orthorhombic Pt4SiGe (#65) / PBEsol (remark: doubtful: it includes the strain energy of another functional's geometry) / alloy formation enthalpy from the I4/mmm parent compounds Pt2Si and Pt2Ge 7.010 meV/atom